DFT results

According to DFT-PBEsol, a (001)-oriented surface of Hf$_3$AuGa$_3$ (space group No. 12) (12.5-Å-thick slab) has a density of states within about 0.2 eV of the Fermi level of 0.815 states/eV per atom. According to HISS+SOC, IrGe (space group No. 62) has a density of states within about 0.2 eV of the Fermi level of 0.413 states/eV per atom. At the r²SCAN+SOC level, a (10$\bar{1}$0)-oriented surface of PdAuSb$_2$ (space group No. 164) (11.1-Å-thick slab) (remark: doubtful) shows a density of states within about 0.2 eV of the Fermi level of 0.457 states/eV per atom. At the r²SCAN+SOC level, a (001)-oriented surface of V$_4$Pd$_5$ (space group No. 139) (5.5-Å-thick slab) shows a density of states within about 0.2 eV of the Fermi level of 1.118 states/eV per atom. At the DFT-r2SCAN level, a (100) film of BaMgGa$_3$ (~14 Å thick, outermost Ga replaced by In) shows a density of states within about 0.2 eV of the Fermi level of 0.417 states/eV per atom. According to HSE12s, a (001)-oriented surface of Au$_6$Ag$_5$Cu (space group No. 71) (12.1-Å-thick slab) (remark: doubtful) has a density of states within about 0.2 eV of the Fermi level of 0.261 states/eV per atom. According to DFT-HSE06, a (311)-oriented surface of L12 PdCu$_3$ (5.5-Å-thick slab) (remark: doubtful) has a density of states within about 0.2 eV of the Fermi level of 0.225 states/eV per atom. At the r²SCAN+SOC level, a (100)-oriented surface of Ag$_4$Al$_3$ (space group No. 71) (6.1-Å-thick slab) (remark: doubtful) shows a density of states within about 0.2 eV of the Fermi level of 0.383 states/eV per atom. According to PBEsol+D3(BJ), Mg$_2$Au$_2$Ag (space group No. 127) has a density of states within about 0.2 eV of the Fermi level of 0.309 states/eV per atom. According to DFT (LDA), a (010)-oriented surface of Ca$_2$GaAl$_2$ (space group No. 12) (8.9-Å-thick slab) has a density of states within about 0.2 eV of the Fermi level of 0.634 states/eV per atom. At the OFR2 level, HfTaGe (space group No. 129) shows a density of states within about 0.2 eV of the Fermi level of 0.383 states/eV per atom. At the mBEEF level, SrPd$_2$P$_4$ (space group No. 139) shows a density of states within about 0.2 eV of the Fermi level of 0.153 states/eV per atom. According to DFT-HSE06, a (100)-oriented surface of IrRh$_2$Zn (space group No. 119) (7.6-Å-thick slab) has a density of states within about 0.2 eV of the Fermi level of 0.547 states/eV per atom. According to DFT-r2SCAN, a (110)-oriented surface of Y$_2$ZrAs$_3$ (space group No. 139) (5.6-Å-thick slab) has a density of states within about 0.2 eV of the Fermi level of 0.270 states/eV per atom. According to DFT (LDA), Nb$_2$Co (space group No. 140) has a density of states within about 0.2 eV of the Fermi level of 0.918 states/eV per atom. According to DFT-HSE06, a (110) film of Sc$_2$CoGa (~9 Å thick, outermost Ga replaced by Ru) has a density of states within about 0.2 eV of the Fermi level of 0.504 states/eV per atom and a spin polarisation near the Fermi level of -20.83 %. At the DFT-PBEsol level, a (11$\bar{2}$0)-oriented surface of CsCoF$_3$ (space group No. 194) (12.5-Å-thick slab) shows a density of states within about 0.2 eV of the Fermi level of 1.057 states/eV per atom, a spin polarisation near the Fermi level of -100 % and a largest spin moment on one atom of 2.612 μB. At the DFT-PBEsol level, a (001)-oriented surface of Ti$_6$C$_2$O (space group No. 136) (4.6-Å-thick slab) shows a density of states within about 0.2 eV of the Fermi level of 1.061 states/eV per atom. According to DFT-HSE06, Ti$_2$Ru (space group No. 63) has a density of states within about 0.2 eV of the Fermi level of 0.572 states/eV per atom. At the vdW-DF3-opt1 level, a (11$\bar{2}$0)-oriented surface of TaNb$_2$C$_2$ (space group No. 166) (9.4-Å-thick slab) shows a density of states within about 0.2 eV of the Fermi level of 0.622 states/eV per atom. According to DFT-HSE06, a (010)-oriented surface of CrGa$_2$Sb$_2$ (space group No. 72) (5.8-Å-thick slab) has a density of states within about 0.2 eV of the Fermi level of 0.164 states/eV per atom and a largest spin moment on one atom of 3.306 μB. According to BLYP, the (100) surface of LaPtPdGa2 (space group P4/nmm) (8.6 Å film) has a density of states within about 0.2 eV of the Fermi level of 0.684 states/eV per atom. According to HSEsol, a (100)-oriented surface of SrZn$_2$Sn$_2$ (space group No. 11) (4.7-Å-thick slab) has a density of states within about 0.2 eV of the Fermi level of 0.353 states/eV per atom. At the DFT-HSE06 level, a (10$\bar{1}$0)-oriented surface of Hf$_2$ZrC$_2$N (space group No. 164) (11.3-Å-thick slab) shows a density of states within about 0.2 eV of the Fermi level of 0.202 states/eV per atom. According to DFT-PBEsol, a (311)-oriented surface of fluorite-type platinum dialuminide (space group No. 225) (14.2-Å-thick slab) has a density of states within about 0.2 eV of the Fermi level of 0.434 states/eV per atom. At the PBEsol+D3(BJ) level, a (101)-oriented surface of Au$_5$Ag$_4$Ge (space group No. 123) (5.7-Å-thick slab) shows a density of states within about 0.2 eV of the Fermi level of 0.275 states/eV per atom. According to DFT-r2SCAN, a (010)-oriented surface of Pd$_5$Au$_4$Ag$_2$ (space group No. 2) (9.6-Å-thick slab) has a density of states within about 0.2 eV of the Fermi level of 0.585 states/eV per atom. At the r²SCAN+rVV10 level, a (110)-oriented surface of CaY$_2$Ru (space group No. 123) (7.2-Å-thick slab) shows a density of states within about 0.2 eV of the Fermi level of 1.061 states/eV per atom. At the DFT-r2SCAN level, MgScZn$_3$ (space group No. 63) shows a density of states within about 0.2 eV of the Fermi level of 0.492 states/eV per atom. According to MS-B86bl, a (101)-oriented surface of Hf$_2$Nb$_2$Zn (space group No. 139) (9.8-Å-thick slab) has a density of states within about 0.2 eV of the Fermi level of 1.240 states/eV per atom. At the r²SCAN+SOC level, a (110)-oriented surface of LaPd$_2$GeSb (space group No. 129) (4.5-Å-thick slab) shows a density of states within about 0.2 eV of the Fermi level of 0.657 states/eV per atom. At the DFT-PBEsol level, a (11$\bar{2}$0)-oriented surface of Pt$_2$NiAg (space group No. 166) (6.8-Å-thick slab) shows a density of states within about 0.2 eV of the Fermi level of 1.263 states/eV per atom, a spin polarisation near the Fermi level of -52.26 % and a largest spin moment on one atom of 0.848 μB.